Q: What does ωB97M-V//ωB97X-D3(BJ) give for electron-impact ion-pair formation from gas-phase Ru(C<sub>4</sub>H<sub>6</sub>)(CO) producing Ru(C<sub>4</sub>H<sub>6</sub>)⁻ and CO⁺ (ligand: butadiene) (remark: not checked against measurements)?
A: The thermochemical onset at 0 K is 16.04 eV.

Task: estimate the r²SCAN+rVV10 result for an unsupported (010) nanosheet comprising 6 cationic layers of orthorhombic Pca21-HfO<sub>2</sub> (polar axis ∥ c, 2 O removed and 2 NH put in instead at each surface of a 26 Å² cell) (remark: not checked against measurements; sensitive to the arrangement of H; the k-mesh can miss a band edge).
Answer: E<sub>ea</sub> relative to the bulk conduction-band edge (mean of both sides) 0.96 eV